{"compound": "complex ion [Ru(NH3)4(H2O)2]⁴⁺ dissolved in water", "system": "octahedral, S = 1", "method": "B3LYP-D4/C-PCM with no outer waters", "shortest bond length from Ru to ammonia [Å]": 2.063, "longest bond length from Ru to ammonia [Å]": 2.092, "bond length from Ru to water [Å]": 2.009}